Computed values

We ran rev-vdW-DF2 on the Nb_Mo+O_Te complex, two substituents on neighbouring sites, in isolated free-standing monolayer 2H-MoTe2 (remark: not checked against measurements) and found that its binding energy (positive if they attract) (between neutral defects) is 0.32 eV.
When randomly placed Sb atoms on Mo sites in Mo (space group No. 229) (N_defects/N_sites = 12.0/100, static ions, directional average) is calculated with LDA + Kubo-Greenwood on PBEsol geometries, the residual resistivity is 98.1 μΩ cm and the residual resistivity per defect concentration is 8.2 μΩ cm per % of sites.
When gaseous CoCp(SMe2) (name: (cyclopentadienyl)(dimethyl sulfide)cobalt) is calculated with G0W0@ωB97X-D3(BJ)//ωB97X-D3(BJ) (remark: not checked against measurements), the binding energy of occupied level 19 (counted from the highest, with levels of like energy grouped) is 14.9 eV, the binding energy of occupied level 20 (counted from the highest, with levels of like energy grouped) is 15.2 eV, the binding energy of occupied level 21 (counted from the highest, with levels of like energy grouped) is 15.9 eV, the binding energy of occupied level 22 (counted from the highest, with levels of like energy grouped) is 16.7 eV, the binding energy of occupied level 23 (counted from the highest, with levels of like energy grouped) is 17.2 eV and the binding energy of occupied level 24 (counted from the highest, with levels of like energy grouped) is 20.3 eV.
When a substitutional Pt impurity at the Mg site in B1 MgO (overall spin moment 0 μB when the defect charge is +2, 1 μB when it is +1) is calculated with HSE, the mass-weighted displacement ΔQ between the charge states (+2/+1) is 1.64 amu^½ Å and the largest displacement of an atom between the charge states (+2/+1) is 0.24 Å.
We ran HSE06-D3(BJ) on the band of the scissor of NH2 bonded to Si (2 modes per cell) at the reacting site after the step N-H* + RuCp2 → N-Ru(C5H5)* + CpH on β-Si3N4(0001) with 6.0 NH2 and 6.0 NH per nm² (1.5 nm² cell) (remark: such values missed their lab check in r2SCAN+rVV10; the product may have lower forms) and found that its harmonic wavenumber (intensity-weighted mean) is 1511 cm-1.
When the splitting of surface-bound CH3C(O)2CHC(CH3)O into surface-bound acac and one O adatom on the (100) face of iridium (acac: acetylacetonate) is calculated with harmonic transition-state theory on r²SCAN+rVV10//rev-vdW-DF2 (remark: the same calculation in rev-vdW-DF2 missed its lab check on barriers), the log10 of the forward rate constant in s⁻¹ (200 °C) is 11.8, the log10 of the forward rate constant in s⁻¹ (300 °C) is 12.1, the log10 of the forward rate constant in s⁻¹ (400 °C) is 12.3 and the log10 of the backward rate constant in s⁻¹ (300 °C, per site at unit coverages) is 8.0.
When the reaction Si-O + HBr → Si-Br + H-O of one molecule with one Si-O bond in amorphous carbon-doped silicon oxide (SiCOH) with a methyl/Si molar ratio of one third (represented by Si30C10O55H30) (arithmetic mean across 3 typical bonds) is calculated with rev-vdW-DF2 on r²SCAN+rVV10 geometries (remark: barely checked against measurements; the glass is a bond-switching model; probably about 0.2 eV too low, to judge by coupled cluster on molecules; at some sites the attacked bond doesn't fully break; at some sites a higher saddle may lie on the way), the transition-state energy (relative to the free gas and the empty glass) is 1.49 eV and the activation barrier (from the molecule's lowest state beside the bond) is 1.61 eV.
When SiH2I2 on CO-covered, Si-terminated CoSi2(111) (CO coverage 3.6 nm⁻²) (1.12 nm² of surface per periodic cell) is calculated with r²SCAN+rVV10//rev-vdW-DF2 (remark: the same calculation in rev-vdW-DF2 missed its lab check on clean surfaces), the adsorption energy (negative if bound) is -0.56 eV and the change in adsorption energy from the clean surface (positive if weaker) is -0.03 eV.
When Ti48Si12O40 as a non-crystalline solid (prepared by melt quenching, static atoms) is calculated with LDA + Kubo-Greenwood on PBEsol geometries (remark: the same calculation in r2SCAN missed its lab check on glasses; the true value may be far higher, owing to localization; a learned potential made the glass), the residual resistivity is 297 μΩ cm.
When gaseous Ru(PF3)3 (name: tris(trifluorophosphine)ruthenium) is calculated with G0W0@ωB97X-D3(BJ)//ωB97X-D3(BJ) (remark: not checked against measurements; a ground state's spin is unsure), the binding energy of occupied level 13 (counted from the highest, with levels of like energy grouped) is 19.2 eV, the binding energy of occupied level 14 (counted from the highest, with levels of like energy grouped) is 19.2 eV, the binding energy of occupied level 15 (counted from the highest, with levels of like energy grouped) is 19.7 eV, the binding energy of occupied level 16 (counted from the highest, with levels of like energy grouped) is 22.5 eV, the binding energy of occupied level 17 (counted from the highest, with levels of like energy grouped) is 38.2 eV and the binding energy of occupied level 18 (counted from the highest, with levels of like energy grouped) is 39.7 eV.
We ran optB88-vdW//rev-vdW-DF2 on chd adsorbed on Rh(111) precovered with 1.3 hfac per nm² (1.57 nm² cell, chd: 1,3-cyclohexadiene, hfac: hexafluoroacetylacetonate) (remark: the same calculation in rev-vdW-DF2 missed its lab check on clean surfaces) and found that its adsorption energy (negative if bound) is -2.61 eV.
We ran LDA on the AbBcA BaCcB to AbBcA CbAaC sliding transition in a bilayer of α-In2Se3-type In2S3 with the fourfold sides outward (biaxial strain ε = -4%, site order: bottom to top, uppercase = anion) (remark: not checked against measurements; a layer's own planes slip at some shifts, so it may keep its form only by symmetry) and found that its energy of a shear domain wall (Frenkel-Kontorova model) is 0.700 eV/nm, its energy of a tensile domain wall (Frenkel-Kontorova model) is 1.323 eV/nm and its width of a tensile domain wall (Frenkel-Kontorova model) is 7.22 nm.
When a complex of a substitutional La impurity at the Hf site and a substitutional Ta impurity at the Hf site in ZrHfO4 (space group No. 7) (polar orthorhombic phase, Hf and Zr in alternate (001) planes, charge +1, spin 1/2, about C1 symmetry, nucleus: O with 1 O at 2.08 Å, 1 Hf at 2.10 Å, 1 Zr at 2.10 Å and 1 La at 2.32 Å, with the most spin) is calculated with HSE (remark: a lower, rearranged state exists), the isotropic ¹⁷O hyperfine coupling a is -59.4 MHz, the axial ¹⁷O hyperfine coupling b (A∥ = a + 2b) is -86.1 MHz, the quadrupole coupling eQVzz/h of ¹⁷O is -8.94 MHz, the field-gradient asymmetry η is 0.38, the net spin on the atom (in its Voronoi cell) is 0.523 electrons and the net s spin on the atom (in its PAW sphere) is 0.011 electrons.
When the reaction H2(g) + F* → H* + HF(g) (exchange with a surface group; the two bonds swap partners) at a surface Ge atom on fluorine-covered germanium (001) 2×1 surface (cell cross-section 2.56 nm² parallel to the surface) is calculated with r²SCAN+rVV10, the H-Ge distance at the transition state (a bond that the reaction forms) is 1.83 Å, the H-F distance at the transition state (a bond that the reaction forms) is 1.36 Å, the H-H distance at the transition state (a bond that the reaction breaks) is 0.91 Å, the Ge-F distance at the transition state (a bond that the reaction breaks) is 2.09 Å and the lower bound on the transition state's imaginary frequency is 1003 cm-1.
We ran DD-PBE0 on HSE06 geometries on a complex of the Ge vacancy and the H interstitial in hexagonal GeO2 (charge 0, spin 1/2, about C1 symmetry, nucleus: O with 1 O at 1.45 Å and 1 Ge at 1.81 Å, part of the defect, 2.93 Å from the atom with the most spin) and found that its isotropic ¹⁷O hyperfine coupling a is -0.49 MHz, its axial ¹⁷O hyperfine coupling b (A∥ = a + 2b) is -0.59 MHz, its quadrupole coupling eQVzz/h of ¹⁷O is -18.4 MHz and its net spin on the atom (in its Voronoi cell) is 0.001 electrons.
We ran binary-encounter-Bethe (BEB) theory on G0W0 levels//ωB97X-D3(BJ) on gaseous InF(NH2) (name: amidofluoroindium) (remark: not checked against measurements) and found that its electron-impact ionization rate coefficient (Maxwellian electrons, kT = 2 eV) is 2.4e-16 m³/s, its electron-impact ionization rate coefficient (Maxwellian electrons, kT = 3 eV) is 1.7e-15 m³/s, its electron-impact ionization rate coefficient (Maxwellian electrons, kT = 5 eV) is 1.1e-14 m³/s and its electron-impact ionization rate coefficient (Maxwellian electrons, kT = 10 eV) is 5.4e-14 m³/s.
When MoO2Cl2 adsorbed on Si-terminated Mo3Si(110) precovered with 14.8 H per nm² (1.35 nm² cell) is calculated with RPBE//rev-vdW-DF2 (remark: the same calculation in rev-vdW-DF2 missed its lab check on clean surfaces; the layer rearranges into a higher form than its reference, and a lower one may exist; an adsorbed state may be short-lived), the adsorption energy (negative if bound) is -0.47 eV.
When interstitial hydrogen in amorphous indium gallium zinc oxide (In:Ga:Zn = 10:1:1) (177-atom model no. 6) is calculated with DD-PBE0 (remark: a learned potential made the glass; the activation energy is too high, to judge by measurements), the long-range migration barrier from the deepest site (charge +1) is 1.27 eV.
When randomly placed Ar atoms on Ru sites in RuAl (space group Pm-3m) (2.8 per 100 lattice sites, or 6% of the Ru sites) is calculated with GGA-PBEsol, the typical distance from Ar to the nearest Ar is 5.08 Å, the typical distance from Ar to the nearest Ru is 2.85 Å, the typical distance from Ar to the nearest Al is 2.70 Å, the typical distance from Ru to the nearest Ru is 2.94 Å, the typical distance from Ru to the nearest Al is 2.52 Å and the typical distance from Al to the nearest Al is 2.86 Å.
We ran r²SCAN on diffusion of interstitial Ar in RhSi (space group No. 62) (Ar substitutional on a Si site by kick-out in the ground state, highest saddle of [010] migration, Ar coordinated by 2 Rh + 3 Si, host Si atoms off their lattice sites) and found that its shortest Ar-Rh distance is 2.19 Å, its shortest Ar-Si distance is 2.53 Å, its distance of Ar from the nearest ideal Si site (a vacated one) is 1.18 Å and its length of Ar's hop is 2.80 Å.
We ran RPBE ΔSCF on r²SCAN+rVV10 geometries on a C atom (in C2H6Al; bonded to 3 H and Al) of reacted AlHMe2 (split into C2H6Al (on Si and Ti) and H (on Si and Ti)) on clean C54-TiSi2(001) (coverage = 0.64/nm2) (remark: not checked against measurements; the thin slab distorts; the surface is metastable, as it has a lower form; other products may be lower) and found that its core-level C 1s binding-energy shift (relative to C bonded to 3 H and Al in gaseous AlHMe2, after adding the adsorbate-free surface's work function) is -1.85 eV.
We ran r²SCAN on C substituting for Si at the metastable form of the coincidence interface of Si-terminated NiSi2(111) with O-terminated α-quartz SiO2(0001) (substituting for Si 0.7 Å from the interface plane, one solute atom per 0.88 nm², matched at 7:4 surface cells, rotated by 19.1°, SiO2 strained by 2.4% and 2.4%) (remark: not checked against measurements; an idealized interface, with no sites tried inside the SiO2; the partner has distorted; the clean interface may be only metastable) and found that its segregation energy from its most stable form, off the lattice sites beside an empty Si site, in bulk NiSi2 (negative if bound) is -2.33 eV.
We ran rev-vdW-DF2 on CH3 on Co/Si-terminated CoSi(100) with preadsorbed acac (2.6 nm⁻²) (1.56 nm² cell, acac: acetylacetonate) (remark: this method missed its lab check on clean surfaces) and found that its adsorption energy (negative if bound) is -1.60 eV.
We ran B3LYP-D4/C-PCM on the first-formed intermediate in the aqueous reaction of HF2⁻ with the GeO2 model cluster Ge(OGeH3)(OH)2-OGeH3 that breaks the germanium–oxygen bond (3 further explicit waters, etchant at 1 mol/L, associative path; at this point: adduct) and found that its Ge-O distance (bond to the leaving group) is 1.883 Å, its Ge-F distance (new bond) is 1.892 Å and its angle between the new bond and the bond to the leaving group is 178 degrees.